Computed values

With Boltzmann equation in r2SCAN+U, with Zn's mass set to 40, we obtain for ZnNi3O4 in Pm-3m (temperature: 300, grain: 20, mass of: Zn, mass: 40.0) (remark: without scattering by spins) a b-axis κL at 300 K (r2SCAN+U, phonon BTE, one element's mass altered) of 37.63 W/m·K, a κL along c at 300 K (r2SCAN+U BTE, modified mass for one element) of 37.63 W/m·K and an orientation-averaged lattice thermal conductivity κ_lat with boundary scattering in 20 nm grains and a modified mass for one element (r²SCAN+U, BTE, T = 300 K) of 9.10 W/m·K.
Calculations on CaCuPt2O6 in Cmmm (temperature: 300, mass of: Ca, mass: 137.3) with Boltzmann equation in r2SCAN+U, with Ca's mass set to 137.3 (remark: without scattering by spins) yield a b-axis κL at 300 K (r2SCAN+U, phonon BTE, one element's mass altered) of 25.46 W/m·K and a κL along c at 300 K (r2SCAN+U BTE, modified mass for one element) of 52.24 W/m·K.
Calculations on Mg3VO4 in Pm-3m (temperature: 300, mass of: V, mass: 24.3) with Boltzmann equation in r2SCAN+U, with V's mass set to 24.3 (remark: without scattering by spins) yield a b-axis κL at 300 K (r2SCAN+U, phonon BTE, one element's mass altered) of 45.44 W/m·K and a κL along c at 300 K (r2SCAN+U BTE, modified mass for one element) of 45.44 W/m·K.
With Boltzmann equation in r2SCAN+U, with Ga's mass set to 27, we obtain for GaMoO3 in P63/mmc (temperature: 300, grain: 20, mass of: Ga, mass: 27.0) (remark: without scattering by spins) a b-axis κL at 300 K (r2SCAN+U, phonon BTE, one element's mass altered) of 56.81 W/m·K, a κL along c at 300 K (r2SCAN+U BTE, modified mass for one element) of 39.62 W/m·K and an orientation-averaged lattice thermal conductivity κ_lat with boundary scattering in 20 nm grains and a modified mass for one element (r²SCAN+U, BTE, T = 300 K) of 11.23 W/m·K.
Calculations on Rb2MgMnF6 in Fm-3m (temperature: 300, mass of: Rb, mass: 39.1) with Boltzmann equation in r2SCAN+U, with Rb's mass set to 39.1 (remark: without scattering by spins) yield a b-axis κL at 300 K (r2SCAN+U, phonon BTE, one element's mass altered) of 4.62 W/m·K and a κL along c at 300 K (r2SCAN+U BTE, modified mass for one element) of 4.62 W/m·K.
Calculations on VO in Pmmn (temperature: 300, mass of: O, mass: 4.0) with Boltzmann equation in r2SCAN+U, with O's mass set to 4 (remark: without scattering by spins) yield a b-axis κL at 300 K (r2SCAN+U, phonon BTE, one element's mass altered) of 121.36 W/m·K and a κL along c at 300 K (r2SCAN+U BTE, modified mass for one element) of 92.04 W/m·K.
With Boltzmann equation in r2SCAN+U, with Na's mass set to 6.9, we obtain for NaFe2Rh3O8 in P4332 (temperature: 300, grain: 50, mass of: Na, mass: 6.9) (remark: without scattering by spins) a b-axis κL at 300 K (r2SCAN+U, phonon BTE, one element's mass altered) of 31.92 W/m·K, a κL along c at 300 K (r2SCAN+U BTE, modified mass for one element) of 31.92 W/m·K and an orientation-averaged lattice thermal conductivity κ_lat with boundary scattering in 50 nm grains and a modified mass for one element (r²SCAN+U, BTE, T = 300 K) of 6.95 W/m·K.
Calculations on Mg2VO3 in Fddd (temperature: 300, grain: 20, mass of: V, mass: 24.3) with Boltzmann equation in r2SCAN+U, with V's mass set to 24.3 (remark: without scattering by spins) yield a b-axis κL at 300 K (r2SCAN+U, phonon BTE, one element's mass altered) of 32.09 W/m·K, a κL along c at 300 K (r2SCAN+U BTE, modified mass for one element) of 25.44 W/m·K and an orientation-averaged lattice thermal conductivity κ_lat with boundary scattering in 20 nm grains and a modified mass for one element (r²SCAN+U, BTE, T = 300 K) of 10.75 W/m·K.
With Boltzmann equation in r2SCAN+U, with Mn's mass set to 65.4, we obtain for Zn3MnO4 in I-42m (temperature: 300, mass of: Mn, mass: 65.4) (remark: without scattering by spins) a b-axis κL at 300 K (r2SCAN+U, phonon BTE, one element's mass altered) of 32.81 W/m·K and a κL along c at 300 K (r2SCAN+U BTE, modified mass for one element) of 30.79 W/m·K.
With Boltzmann equation in r2SCAN+U, with Ni's mass set to 24.3, we obtain for Mg11NiO12 in P4/mmm (temperature: 300, grain: 20, mass of: Ni, mass: 24.3) (remark: without scattering by spins) a b-axis κL at 300 K (r2SCAN+U, phonon BTE, one element's mass altered) of 45.19 W/m·K, a κL along c at 300 K (r2SCAN+U BTE, modified mass for one element) of 48.61 W/m·K and an orientation-averaged lattice thermal conductivity κ_lat with boundary scattering in 20 nm grains and a modified mass for one element (r²SCAN+U, BTE, T = 300 K) of 17.11 W/m·K.
With Boltzmann equation in r2SCAN+U, with Mn's mass set to 24.3, we obtain for MnVSiO4 in Imma (temperature: 300, mass of: Mn, mass: 24.3) (remark: without scattering by spins) a b-axis κL at 300 K (r2SCAN+U, phonon BTE, one element's mass altered) of 19.79 W/m·K and a κL along c at 300 K (r2SCAN+U BTE, modified mass for one element) of 17.18 W/m·K.
With Boltzmann equation in r2SCAN+U, with H's mass set to 16, we obtain for MoO(OH) in Pmn21 (temperature: 300, mass of: H, mass: 16.0) (remark: without scattering by spins) a b-axis κL at 300 K (r2SCAN+U, phonon BTE, one element's mass altered) of 25.11 W/m·K and a κL along c at 300 K (r2SCAN+U BTE, modified mass for one element) of 28.46 W/m·K.